First-principles data

GGA-PBEsol gives In2B3P5 (space group #44) an atomic volume of 15.7 Å³/atom.

HSE gives Sc4SnO2Se (space group P-6m2) an atomic volume of 15.9 Å³/atom.